Calculated properties

formula, space group, theory, result, experimental value
YPd2AgGa2, P-3m1, r2SCAN, average Bader charge of Y 1.79 e; average Bader charge of Pd -0.95 e; average Bader charge of Ag -0.15 e; average Bader charge of Ga 0.13 e, -
R-phase bismuth ferrite, -, r2SCAN+U, ratio of bulk modulus to shear modulus 2.50; longitudinal wave velocity 4.55 km s⁻¹; shear sound velocity 2.32 km s⁻¹; Debye-averaged speed of sound 2.60 km s⁻¹; Debye temperature (ΘD) 334 K; minimal lattice thermal conductivity (k_min) 0.95 W/(m K), -
Sr12MgZn5, No. 71, r2SCAN, Sr 4d PDOS at EF (states/eV/Sr atom) 0.80; Zn 3d PDOS at EF (states/eV/Zn atom) 0.004, -
Sr2Pd4ZnSb3, P-4m2, r2SCAN, Re(ε) at 633 nm -5.1; imaginary part of the relative permittivity at 633 nm 11, -
hexagonal lutetium manganite, No. 185, r2SCAN+U shifted to the HSE06 gap, long-wavelength limit of the optical refractive index n∞ 2.11; high-frequency dielectric constant 4.46; refractive index at 589 nm 2.21; Δn(λ → ∞) 0.122; refractive-index anisotropy at 589 nm 0.101; direct absorption onset at α = 1 μm⁻¹ 2.66 eV, -
nickel(III) phosphate (NiPO4), No. 5, r2SCAN+U, product of resistivity and electron mean free path along the least favourable axis 302 ×10⁻¹⁶ Ω m²; degree of spin polarization of the current 100 %, -
Mg8RhBi2, No. 12, r2SCAN, stiffness coefficient c11 50.9 GPa; stiffness coefficient c12 33.8 GPa; stiffness coefficient c13 37.1 GPa; stiffness coefficient c22 61.5 GPa; stiffness coefficient c23 32.5 GPa; stiffness coefficient c33 69.6 GPa, -
CuSbSe, No. 31, r2SCAN, shear modulus μ 22.0 GPa; E-modulus 59.8 GPa; negative ratio of transverse to axial strain 0.36; density ρ 6.84 g/cm3; bulk modulus (K) 72.2 GPa; universal anisotropy 0.35, -
CaCuSF, No. 129, r2SCAN, me* (∥ ab) 0.35 m_0; electron effective mass along the c axis 0.55 m_0, -
Zr3AuIn2, No. 123, r2SCAN, mean Zr Bader volume 17.2 Å³; mean Au Bader volume 24.3 Å³; mean In Bader volume 25.4 Å³, -
CdMoO2(PO4), P21/c, r2SCAN+U, bulk modulus K 116 GPa, -
Li3TiF8, No. 63, r2SCAN, c-axis hole effective mass 5.2 m_0; hole effective mass along [100] 7.0 m_0; mh* (∥ b) 11 m_0, -
W2RuB2, No. 58, r2SCAN, number of 5d electrons per tungsten atom in filled states 4.9; centre of gravity of the occupied W 5d states with respect to the Fermi energy -4.01 eV; number of 4d electrons per ruthenium atom in filled states 7.2; centre of gravity of the occupied Ru 4d states with respect to the Fermi energy -3.61 eV; number of 2p electrons per boron atom in filled states 2.5; centre of gravity of the occupied B 2p states with respect to the Fermi energy -5.74 eV, -
Ta4C2N, No. 166, r2SCAN, average volume per atom 12.2 Å3/atom, -
C6H9N3O5S, No. 9, HSE06, calculated Eg^dir 5.31 eV; calculated band-gap energy (incl. SOC) 5.29 eV, -
KMoH2Cl8, No. 2, HSE06, largest sphere-integrated Mo moment magnitude 0.69 μ_B, -
Mo2Ni9Zn, No. 123, r2SCAN, number of 4d electrons per molybdenum atom in filled states 5.4; centre of gravity of the occupied Mo 4d states with respect to the Fermi energy -3.69 eV; number of 3d electrons per nickel atom in filled states 8.8; centre of gravity of the occupied Ni 3d states with respect to the Fermi energy -2.39 eV; number of 3d electrons per zinc atom in filled states 10; centre of gravity of the occupied Zn 3d states with respect to the Fermi energy -7.49 eV, -
C29H20CoN2O3P, No. 5, r2SCAN+rVV10, number of 2p electrons per carbon atom in filled states 2.8; occupied C 2p band center relative to the valence band maximum -4.40 eV; number of 3p electrons per phosphorus atom in filled states 2.2; occupied P 3p band center relative to the valence band maximum -5.45 eV; number of 2p electrons per oxygen atom in filled states 4.4; occupied O 2p band center relative to the valence band maximum -6.10 eV, -
MgNiSnO4, No. 74, r2SCAN+U, average on-site plus induced spin moment μs per Ni 2 μ_B, -
Pt3Cu5, No. 12, r2SCAN, product of resistivity and electron mean free path along the least favourable axis 10.7 ×10⁻¹⁶ Ω m², -
vanadium oxytrifluoride (VOF3), No. 14, r2SCAN+rVV10, shear modulus μ 14.7 GPa; E-modulus 35.8 GPa; negative ratio of transverse to axial strain 0.21; density ρ 3.25 g/cm3; bulk modulus (K) 19.6 GPa; universal anisotropy 1.1, "VOF3 (phase not stated): density 2.459 g/cm³ (293 K, pycnometry)"
rock-salt lead polonide, -, r2SCAN+rVV10, bulk modulus K 42 GPa, -
SrSiS3, P21/c, r2SCAN+SOC, Eg (r2SCAN+SOC) 3.49 eV, -
Zn2GaAl5, Cmcm, r2SCAN, wavelength of the reflectance dip 620 nm; minimum reflectance of the dip 75 %, -